HSE06 run on wurtzite GaN [P63mc, hexagonal], (O_N + S_N) complex (remark: shallow levels aren't counted) finished: max. stable charge state = 2 e, lowest stable charge state = 0 e